With DFT (r2SCAN), we obtain for Y2Hf2N3 (R-3m) a shear modulus of 128 GPa and a Young's modulus of 310 GPa.
With DFT (r2SCAN), we obtain for LiMgZnAlS4(001) (Pc) a surface energy of 0.61 J/m2.